Calculated properties

When the point defect Ru(In) in bixbyite indium oxide in Ia-3, #206 (charge +1, spin 1, on the In site with 6 O at a mean 2.18 Å, about Ci symmetry, nucleus: In with 6 O at 2.13 to 2.25 Å, 3.35 Å from the atom with the most spin, mean of 2 alike) is calculated with DD-PBE0 on HSE06 geometries, the quadrupolar coupling constant C_Q of ¹¹⁵In is 139 MHz and the spin density integrated over the atom's Voronoi cell is 0.000 electrons.

When In on Hf's site next to N on O's site in monoclinic HfO2 in P21/c (charge -1, spin 1/2, on the O site with 3 Hf at a mean 2.08 Å, about C1 symmetry, nucleus: In with 1 N at 2.11 Å and 5 O at 2.11 to 2.26 Å, part of the defect, 2.11 Å from the atom with the most spin) is calculated with HSE06 hybrid DFT (remark: this charge is never the stable one), the quadrupolar coupling constant C_Q of ¹¹⁵In is -184 MHz, the asymmetry parameter of the electric-field-gradient (EFG) tensor is 0.34, the spin density integrated over the atom's Voronoi cell is -0.001 electrons, the local s-channel spin population (PAW-sphere projection) is -0.008 electrons, the PAW-sphere p spin population of the atom is -0.005 electrons and the d contribution to the site's PAW-sphere spin magnetisation is 0.004 electrons.

When the In(Sn)-Al(Sn) associate in rutile tin dioxide in P42/mnm, #136 (charge -1, spin 1/2, about Cs symmetry, nucleus: In with 6 O at 2.11 to 2.31 Å, part of the defect, 2.31 Å from the atom with the most spin) is calculated with HSE06 hybrid DFT, the quadrupolar coupling constant C_Q of ¹¹⁵In is 168 MHz, the asymmetry parameter of the electric-field-gradient (EFG) tensor is 0.29, the spin density integrated over the atom's Voronoi cell is -0.004 electrons, the local s-channel spin population (PAW-sphere projection) is -0.002 electrons, the PAW-sphere p spin population of the atom is -0.004 electrons and the d contribution to the site's PAW-sphere spin magnetisation is -0.001 electrons.